DFT results

DFT (r2SCAN) gives Li6Ba8Mg2NF23 (I4/mmm) a density of 5.20 g/cm³, an energy relative to competing phases of 27 meV/atom and an atomization energy per atom of 5.01 eV per atom.

Experiment gives Ti2InN (hexagonal, P63/mmc) a density of 6.54 g/cm³ (X-ray density). DFT (r2SCAN) predicts that Ti2InN (P-3m1) has a density of 6.42 g/cm³, an energy relative to competing phases of 80 meV/atom, an atomization energy per atom of 5.27 eV per atom and a Fermi-level density of states of 0.65 per eV per atom.

DFT (r2SCAN) predicts that Cu5Sn2 (R-3m) has a density of 8.52 g/cm³, an atomization energy per atom of 3.61 eV per atom and a Fermi-level density of states of 0.342 per eV per atom.

DFT (r2SCAN) predicts that Tl2Ce4O11 (P21/c) has a density of 7.93 g/cm³, an energy relative to competing phases of 111 meV/atom and an atomization energy per atom of 5.76 eV per atom.